Compound, Space group, Case, Functional, Remark, Result
BaAgScTe3, Cmcm, temperature: 300, r2SCAN, -, "largest eigenvalue of κ_lat (r2SCAN, phonon BTE, T = 300 K) 1.49 W/m-K; direction-averaged phonon thermal conductivity of the isotopically pure crystal at 300 K from the Boltzmann transport equation with r2SCAN 1.03 W/m-K; Γ_4ph/Γ_total of heat-carrying phonons at 300 K (r2SCAN, BTE) 12.5 %; phonon mean free path at which the normalized cumulative κ_L reaches 0.5 (BTE with r2SCAN, T = 300 K) 14.1 nm; a-axis lattice thermal conductivity at 300 K (r2SCAN, phonon BTE) 1.49 W/m-K; phonon thermal conductivity along b at 300 K from r²SCAN Boltzmann transport calculations 0.74 W/m-K"
SnCu, P6₃/mmc, -, "a learned potential, quasi-harmonic to first order, on a structure that the potential relaxed and DFT didn't", -, coefficient of linear thermal expansion parallel to c at 300 K (machine learning force field) 15.0 ×10⁻⁶ K⁻¹
wulfenite (lead molybdate), I4₁/a, "temperature: 900, bands: hse06, carriers: electrons, doping: 19", "AMSET without the carriers' screening of phonons (r²SCAN's bands fitted to HSE06's, with spin-orbit coupling)", -, "n-type Seebeck coefficient S (10¹⁹ cm⁻³, 900 K, AMSET) -548 μV K⁻¹; AMSET power factor at 900 K and optimal electron doping 4.6 μW/(cm K²); n-type PF_max at 900 K (AMSET, best axis) 6.5 μW/(cm K²); ratio of the maximum n-type power factor along the best axis to the worst-axis power factor at the same carrier concentration (AMSET, 900 K) 7.0; zT_max (n-type, 900 K, assumed κ_lat) 0.37"
Al₂Zn₃Si₇Se₄, P4̄m2, -, HSE06, -, smallest HSE06 direct gap between the first and second conduction bands near the band edge (up to 5 eV) 0.05 eV
MnZrB₂O₆, R3̄, temperature: 300, Boltzmann equation in r²SCAN+U, without scattering by spins, "Tr(κ_ph)/3 at 300 K from the phonon Boltzmann equation at the r2SCAN+U level 6.72 W/m-K; smallest eigenvalue of the κ_lat tensor (r2SCAN+U, T = 300 K) 5.50 W/m-K; lattice thermal conductivity anisotropy κ_max/κ_min at 300 K (r2SCAN+U, BTE) 1.33"
Be₂CuBS₄, I4̄2m, temperature: 300, r2SCAN, -, c-axis lattice thermal conductivity at 300 K from the Boltzmann transport equation with r2SCAN 22.55 W/m-K
TlIn2S4, I-4, -, r2SCAN, -, "net transport spin polarization along the majority-spin direction -7 %; lowest plasma frequency ω_p along any direction 0.86 eV; maximum directional plasma frequency ω_p,max 2.21 eV; ρ_0λ 40.9 10⁻¹⁶ Ω m²; best-axis ρλ product 30.2 10⁻¹⁶ Ω m²; ρλ along the worst axis 140.0 10⁻¹⁶ Ω m²"
TiHf₃N₄, R3̄m, spin-orbit: if heavy, "Eliashberg theory (on r²SCAN's linear response, with PBEsol's spin-orbit correction)", -, "superconducting transition temperature from isotropic Eliashberg theory 11.9 K; superconducting transition temperature from anisotropic Eliashberg theory in r2SCAN, including any correction for spin-orbit coupling 12.3 K; total EPC strength 0.86; r2SCAN logarithmically averaged phonon energy ħω_log, with the spin-orbit coupling correction if any 24.8 meV; linear specific heat coefficient γ_el (r2SCAN, incl. any SOC correction) 11.29 mJ/(mol K²); r2SCAN London penetration depth λ_L in the clean limit, including any SOC correction 39 nm"